Q: What does r2SCAN+rVV10 give for TlSe₃Cl (space group P2, #3)?
A: The energy above competing phases is 47 meV/atom.

Task: estimate the r2SCAN result for CsNaAu (space group Cmcm, #63).
Answer: density 4.10 g/cm³, energy above competing phases 126 meV/atom, cohesive energy 1.87 eV/atom and states at Fermi level 0.52 per eV per atom